Calculated properties

Al2In2N3As [Cm], +1.2% uniaxial deformation along [010] | DFT (LDA) | calculated band gap: 0.0 eV
AlGaN2 [P3m1] | HSE06@PBE | calculated band gap: 3.9 eV